Computed values

cubic zinc iridium selenide ZnIr2Se4 [Fd-3m, #227] / DFT (r2SCAN) / strongest infrared line wavenumber: 166 1/cm / highest infrared intensity among the vibrational modes: 68.4 km/mol / IR intensity summed over all modes: 217 km/mol / highest infrared-active longitudinal optical mode frequency: 251 1/cm
tetragonal BeCN2 [I-42d, #122] / DFT (r2SCAN) / mean α_L (1300 K): 9.5 ×10⁻⁶ K⁻¹
monoclinic gallium aluminum nitride GaAl7N8 [Cm, #8] / DFT (r2SCAN) / r.m.s. amplitude of vibration of gallium parallel to the a axis at 298 K: 0.056 Å / rms displacement of Ga along the b axis at 298 K: 0.055 Å / Ga c-axis RMS displacement at 298 K: 0.055 Å / r.m.s. amplitude of vibration of aluminum parallel to the a axis at 298 K: 0.057 Å / rms displacement of Al along the b axis at 298 K: 0.055 Å / Al c-axis RMS displacement at 298 K: 0.056 Å
Ca4V2O9 [P-3c1] / DFT (r2SCAN) (remark: has imaginary modes) / most negative phonon frequency: -33 1/cm / frequency of the highest phonon mode: 775 1/cm / zone-center wavenumber ν_LO of the highest longitudinal mode: 775 1/cm